DFT results

formula; space group; method; volume [Å³/atom]
BaRuV2O8; C2/m; r2SCAN; 15.3